Simulation summary

BLYP predicts that a neutral phosphorus-site vacancy ($\mathrm{V_{P}}$) in Ca$_{3}$PI$_{3}$ (I4$_{1}$32) (28 atoms per supercell, pure elements as reference) (remark: doubtful: it includes the strain energy of another functional's geometry) has an energy of formation of 5.0 eV. PBE0@PBE predicts that a 2D sheet of Ge$_{2}$TeS has an electron affinity (EA) of 2.8 eV. r²SCAN gives a neutral Al vacancy (site 3 of 4) in IrAl (P3m1) (under -3% of biaxial strain in the (0001) plane, 32-atom cell) a mean density of states in a window of roughly ±0.4 eV centred on E$_{F}$ of 0.510 states/eV per atom. GGA-PBE predicts that a neutral hafnium-site vacancy ($\mathrm{V_{Hf}}$) (site 1 of 2) in Hf$_{2}$GeSiO$_{8}$ (I$\bar{4}$) (periodic cell with 24 atoms) has a maximum atom-resolved spin moment of 0.464 μB. GGA-PBE gives triclinic Cd5Hg3SSeTe6 (P1) a formation energy referenced to the Pmm2 phases of Cd$_{8}$SSeTe$_{6}$ and Hg$_{8}$SSeTe$_{6}$ of -0.635 meV/atom. DFT-LDA predicts that AlIn3 (Pm-3m) has a mean density of states in a window of roughly ±0.4 eV centred on E$_{F}$ of 0.457 states/eV per atom. GGA-PBEsol predicts that Co (Fm-3m) has a net magnetization of 1.6 μB/atom. As measured, it has a saturation moment per atom of 1.8 μB (fcc). DFT-LDA predicts that a 2D sheet of TaSnS$_{4}$ (P2/m) (1-layer-thick film) (remark: doubtful: it includes the strain energy of another functional's geometry) has an E$_{f}$ of -0.7 eV per atom. GGA-PBEsol predicts that Co4HfZrSi4 (Cmmm) has an E$_{f}$ of -0.9 eV per atom. PBE+D2 predicts that substitutional titanium on the scandium site ($\mathrm{Ti_{Sc}}$) (site 2 of 2) in Sc$_{4}$In$_{3}$N$_{7}$ (R$\bar{3}$m) (dopant: Ti, 25%) has a calculated highest occupied to lowest unoccupied eigenvalue gap of 0.000 eV. GGA-PBE gives CoNiSi$_{4}$(100) (C2/m) (12.3 Å thick layer) (remark: doubtful: it includes the strain energy of another functional's geometry) a surface formation energy of 1.3 J/m2. r²SCAN gives a neutral antimony-site vacancy ($\mathrm{V_{Sb}}$) (next to 2 Ga and 2 In) in InGaSb$_{2}$ (P1) (periodic cell with 36 atoms) a mean outward NN displacement Δr around the defect of -0.315 Å and a largest atomic shift in the host crystal of 1.132 Å. GGA-PBEsol gives substitutional antimony on the molybdenum site ($\mathrm{Sb_{Mo}}$) in TiMoN$_{2}$ (P$\bar{6}$m2) (dopant: Sb, 11.1%) a mean density of states in a window of roughly ±0.4 eV centred on E$_{F}$ of 0.348 states/eV per atom. GGA-PBE predicts that B3 beryllium sulfide has a static dielectric constant ε$_{0}$ of 7. rev-vdW-DF2 predicts that Sc$_{2}$AlN$_{3}$(110) (I4/mmm) (8.8 Å thick layer) has an IP of 3.9 eV. SevenNet-l3i5 (machine-learned potential) predicts that a neutral phosphorus-site vacancy ($\mathrm{V_{P}}$) in Mg$_{4}$PbP$_{2}$As$_{2}$ (P4/mmm) (36 atoms per supercell, pure elements as reference) (remark: doubtful: the cells may differ in a second way, such as a distortion that only some of them made, so their differences needn't come from the stated change) has an energy of formation of -0.8 eV.